Computed values

formula & space group & method & result \\
\hline
TiTaW2 & F-43m & PBEsol & elastic tensor component C$_{44}$ 79.09 GPa; intraband plasma frequency ω$_{p}$ (isotropic average) 7.841 eV; product of resistivity and electron mean free path, averaged over directions 4.989 10⁻¹⁶ Ω m²; ν$_{VRH}$ 0.346; longitudinal acoustic velocity (polycrystalline average) 4.712 km/s; transverse sound velocity v$_{t}$ of the polycrystalline aggregate 2.289 km/s \\
Ta$_{4}$Mo & No. 166 & EAM (force field) & elastic tensor component C$_{44}$ 69.93 GPa; ν$_{VRH}$ 0.330; longitudinal acoustic velocity (polycrystalline average) 4.436 km/s; transverse sound velocity v$_{t}$ of the polycrystalline aggregate 2.232 km/s; θ$_{D}$ from the mean sound velocity 287.2 K \\